Calculated properties

DFT (r2SCAN) run on Ta at the (11-24)[1-100] symmetric tilt grain boundary in hcp Ru, solute coverage 1.55 atoms/nm² (remark: this method missed its lab check) finished: lowest segregation energy E_seg,min with respect to the most stable solute site in bulk Ru (negative if bound) = -0.42 eV